DFT results

Q: What does r²SCAN+rVV10 give for AgRbH₃ (I4/mmm, #139)?
A: The formation energy per atom is -0.03 eV per atom.

Q: What does r²SCAN give for Co₃LaO₆ (Cmcm, #63) (temperature: 300)?
A: The r2SCAN BTE lattice thermal conductivity along c at 300 K is 13.45 W/m-K.

In experiments on ZrBr2 (phase not stated), the density is 5 g/cm³.
Q: What does r²SCAN+rVV10 give for ZrBr2 (R-3m)?
A: The mass density is 5.58 g/cm³, the energy above the lowest-energy combination of other phases is -63 meV per atom and the atomisation energy per atom is 4.50 eV per atom.

Task: estimate the HSE06 result for AlAuLi₂As₂ (Pna2₁, #33).
Answer: atomic volume 18.1 A^3/atom

Task: estimate the HSE06 result for ZnAl2Te4 (I-42m).
Answer: calculated electronic band gap 2.26 eV

Task: estimate the QSGW with the vertex result for YGeAsO₆ (P312, #149).
Answer: Eg (QSGW with vertex corrections) 7.37 eV and minimum direct band gap from QSGW with vertex corrections 7.67 eV

Q: What does r²SCAN give for the InSc₃O₆(112̄0) surface (R3, #146)?
A: The specific surface energy is 1.63 J m-2.

Task: estimate the r²SCAN result for SnZn₂Ti (P4/mmm, #123).
Answer: bulk modulus 106 GPa

Task: estimate the HSE06 result for ZrBi₂O₄S (P4/mmm, #123).
Answer: atomic volume 14.8 A^3/atom

Q: What does LDA give for Hg₃Mg₂Er (P3̄m1, #164) (remark: 4f moments left out)?
A: The net magnetization is 0.00 μB/atom.

In the lab, Ba(IO3)2 (C2/c) shows a formation enthalpy of -1027 kJ/mol, or -1.183 eV/atom (298 K).
Q: What does r²SCAN+rVV10 give for Ba(IO3)2 (Fdd2)?
A: The formation energy per atom is -1.16 eV per atom.

Q: What does r²SCAN give for Hg₂TeF₅ (C2, #5) (wavelength: 326, thickness: 10)?
A: The a* (redness/greenness) is 40, the CIE 1976 colour parameter b* is 21, the metric chroma (C*) is 45, the fraction of incident solar radiation absorbed by a flat surface is 59 %, the daylight transmittance at a film thickness of 10 nm is 97 % and the hyperbolic bandwidth is 1.74 eV.

Q: What does derived from Boltzmann transport at a constant relaxation time (r²SCAN's bands fitted to HSE06's, with spin-orbit coupling), and from Boltzmann transport with scattering in proportion to the density of states (r²SCAN's bands fitted to HSE06's, with spin-orbit coupling) give for TiMoS4 (P-3m1) (temperature: 300, bands: hse06)?
A: The undoped Seebeck coefficient at 300 K on which both scattering models agree is 0.0 μV K⁻¹.

Q: What does r²SCAN give for Al₃OsMn (P4/mmm, #123)?
A: The max. atomic moment is 3.06 μ_B, the spontaneous magnetization is 0.49 T, the absolute spin polarisation at the Fermi level is 10 % and the FM stabilisation energy against the most favourable competing order is 10 meV per magnetic atom.

Task: estimate the HSE06 result for Ge31Si (P-42m).
Answer: calculated electronic band gap 0.77 eV

Q: What does DD-r²SCANH with spin-orbit coupling give for TiSe₂O₆ (Pa3̄, #205)?
A: The calculated electronic band gap is 5.22 eV.

Q: What does HSE06 give for ordered K₀.₅Li₀.₅LuO₂ (R3m, #160)?
A: The formation energy per atom is -2.88 eV per atom.

Q: What does HSEsol give for Rh₂SiP₂Te (P2₁, #4)?
A: The calculated electronic band gap is 1.11 eV.

Task: estimate the r²SCAN result for YScO3 (P63cm).
Answer: net magnetization 0.00 μB/atom

Task: estimate the r²SCAN result for the BiBaRb(0001) surface (P6̄2m, #189).
Answer: specific surface energy 0.34 J m-2

Task: estimate the r²SCAN, from the optical spectrum result for SrCaVMoO6 (P21) (wavelength: 633, thickness: 10).
Answer: intraband plasma frequency 1.73 eV

Q: What does PBEsol give for Be3BN (R-3m)?
A: The atomic volume is 7.5 A^3/atom.

Q: What does r²SCAN give for NdZn2Si2 (I4/mmm)?
A: The formation energy per atom is -0.42 eV per atom.

Task: estimate the r²SCAN result for the SnTiF₆(21̄1̄6) surface (R3̄, #148).
Answer: specific surface energy 0.11 J m-2

Task: estimate the r²SCAN result for Zr7TiNi4 (Imma).
Answer: formation energy per atom -0.23 eV per atom

Task: estimate the r²SCAN result for Ta6GaAl3 (Amm2).
Answer: net magnetization 0.00 μB/atom

Task: estimate the r²SCAN result for pyrite-type SnN₂.
Answer: atomic volume 11.0 A^3/atom

Q: What does PBEsol give for the Hf₂ScN₃(001) surface (Immm, #71)?
A: The vacuum work function is 2.12 eV.

Experimentally, P4O10 (H (hexagonal), R3c) has a formation enthalpy of -3009.9 kJ/mol.
Task: estimate the r²SCAN result for P₂O₅ (C2/c, #15).
Answer: formation energy per atom -1.96 eV per atom

Q: What does HSE06 give for BiDyNdO₄Br (P4mm, #99) (remark: 4f levels left out)?
A: The calculated electronic band gap is 3.09 eV.

Q: What does HSE06 give for SnAs₂ (C2/m, #12) (remark: without spin-orbit coupling)?
A: The calculated electronic band gap is 0.08 eV.

Task: estimate the r²SCAN's bands fitted to HSE06's (with spin-orbit coupling) result for Sn₂CsGeSb₃ (Pnma, #62) (temperature: 900, bands: hse06, carriers: electrons, doping: 19).
Answer: HSE06+SOC band gap of the bands used 0.95 eV